DFT results

## amorphous 2:1:2 indium-gallium-zinc oxide, In atom (bonded to 5 O; 3.61 Å from the defect) at interstitial H (charge -1; as a hydroxyl; nearest metals Zn at 2.3 Å, Zn at 2.4 Å, In at 2.5 Å, In at 2.7 Å and In at 3.3 Å)
r2SCAN results
remark: not checked against measurements; a learned potential made the glass; metals trap two of the electrons, and in HSE06 such forms are almost never as stable as charge +1; includes a lasting rearrangement of the glass; without the cell's charged background, about 0.2 eV higher per unit of positive charge; with the core hole its sign may differ
In 1s binding energy shift in the initial-state approximation, relative to the In mean in the pristine film: -0.09 eV
initial-state In 1s core-level binding energy shift relative to the same atom in the defect-free structure: -0.17 eV

## amorphous In-Zn oxide (In:Zn = 1:3), In atom (bonded to 5 O and 1 H; to 6 O without the defect; 1.95 Å from the defect) at an O vacancy holding one H (charge +1; as H on metal; the missing O was bonded to 2 In and 1 Zn; nearest metals Zn at 1.8 Å, In at 2.1 Å, Zn at 2.7 Å, In at 2.7 Å and Zn at 2.9 Å)
r2SCAN results
remark: not checked against measurements; a learned potential made the glass; includes a lasting rearrangement of the glass; without the cell's charged background, about 0.2 eV higher per unit of positive charge; with the core hole its sign may differ
In 1s binding energy shift in the initial-state approximation, relative to the In mean in the pristine film: 0.01 eV
initial-state In 1s core-level binding energy shift relative to the same atom in the defect-free structure: 0.15 eV

## amorphous 1:2:1 indium-gallium-zinc oxide, In atom (bonded to 6 O; 2.95 Å from the defect) at interstitial H (charge -1; as a hydroxyl; nearest metals Zn at 2.3 Å, Ga at 2.4 Å, Zn at 2.9 Å, In at 2.9 Å and Ga at 3.0 Å)
r2SCAN results
remark: not checked against measurements; a learned potential made the glass; metals trap two of the electrons, and in HSE06 such forms are almost never as stable as charge +1; includes a lasting rearrangement of the glass; without the cell's charged background, about 0.2 eV higher per unit of positive charge; with the core hole its sign may differ
In 1s binding energy shift in the initial-state approximation, relative to the In mean in the pristine film: -0.01 eV
initial-state In 1s core-level binding energy shift relative to the same atom in the defect-free structure: 0.07 eV

## amorphous In-Zn oxide (In:Zn = 5:1), In atom (bonded to 5 O; 2.78 Å from the defect) at interstitial H (charge -1; as a hydroxyl; nearest metals In at 2.6 Å, In at 2.7 Å, In at 2.8 Å, In at 2.9 Å and In at 2.9 Å)
r2SCAN results
remark: not checked against measurements; a learned potential made the glass; it may ionize in a larger cell; metals trap two of the electrons, and in HSE06 such forms are almost never as stable as charge +1; includes a lasting rearrangement of the glass; without the cell's charged background, about 0.2 eV higher per unit of positive charge; with the core hole its sign may differ
In 1s binding energy shift in the initial-state approximation, relative to the In mean in the pristine film: 0.38 eV
initial-state In 1s core-level binding energy shift relative to the same atom in the defect-free structure: 0.13 eV

## amorphous indium zinc oxide with an atomic In:Zn ratio of 1:1, In atom (bonded to 5 O; to 6 O without the defect; 2.29 Å from the defect) at an O vacancy holding two H (charge +2; as one H on metal and a hydroxyl; the missing O was bonded to 2 In and 1 Zn; nearest metals Zn at 1.9 Å, In at 2.0 Å, In at 2.3 Å, In at 3.2 Å and In at 3.4 Å)
r2SCAN results
remark: not checked against measurements; a learned potential made the glass; without the cell's charged background, about 0.2 eV higher per unit of positive charge; with the core hole its sign may differ
In 1s binding energy shift in the initial-state approximation, relative to the In mean in the pristine film: 0.48 eV
initial-state In 1s core-level binding energy shift relative to the same atom in the defect-free structure: 0.46 eV

## low-density a-InGaZnO4 (ρ = 4.75 g/cm³), In atom (bonded to 5 O; 3.41 Å from the defect) at interstitial H (charge -1; as H on metal; nearest metals Ga at 1.6 Å, In at 2.6 Å, Zn at 2.7 Å, In at 3.4 Å and Ga at 3.6 Å)
r2SCAN results
remark: not checked against measurements; a learned potential made the glass; usually not the lowest form at this charge; without the cell's charged background, about 0.2 eV higher per unit of positive charge; with the core hole its sign may differ
In 1s binding energy shift in the initial-state approximation, relative to the In mean in the pristine film: -0.09 eV
initial-state In 1s core-level binding energy shift relative to the same atom in the defect-free structure: 0.00 eV

## amorphous 4:1:1 indium-gallium-zinc oxide, In atom (bonded to 5 O; 2.59 Å from the defect) at interstitial H (charge -1; as a hydroxyl; nearest metals Ga at 2.4 Å, In at 2.6 Å, In at 2.7 Å, In at 2.8 Å and In at 3.2 Å)
r2SCAN results
remark: not checked against measurements; a learned potential made the glass; metals trap two of the electrons, and in HSE06 such forms are almost never as stable as charge +1; includes a lasting rearrangement of the glass; without the cell's charged background, about 0.2 eV higher per unit of positive charge; with the core hole its sign may differ
In 1s binding energy shift in the initial-state approximation, relative to the In mean in the pristine film: 0.34 eV
initial-state In 1s core-level binding energy shift relative to the same atom in the defect-free structure: 0.04 eV

## non-crystalline In2O3, In atom (bonded to 4 O; to 5 O without the defect; 2.92 Å from the defect) at interstitial H (charge -1; as H on metal; nearest metals In at 1.9 Å, In at 2.0 Å, In at 2.9 Å, In at 3.1 Å and In at 3.1 Å)
r2SCAN results
remark: not checked against measurements; a learned potential made the glass; usually not the lowest form at this charge; without the cell's charged background, about 0.2 eV higher per unit of positive charge; with the core hole its sign may differ
In 1s binding energy shift in the initial-state approximation, relative to the In mean in the pristine film: -0.05 eV
initial-state In 1s core-level binding energy shift relative to the same atom in the defect-free structure: 0.21 eV